First-principles data

PBEsol run on Hf3Ge2SiN8 [C2/m] (remark: doubtful: the cell and its end members may not have kept one structure) finished: ΔE_mix vs. R-3m Ge5SiN8 and R-3m Hf5SiN8 = 122.5 meV/atom
LDA run on Hf2Ge3SiN8 [R-3m, rhombohedral] (remark: doubtful: it includes the strain energy of another functional's geometry) finished: ΔE_mix vs. R-3m Ge5SiN8 and R-3m Hf5SiN8 = 114.5 meV/atom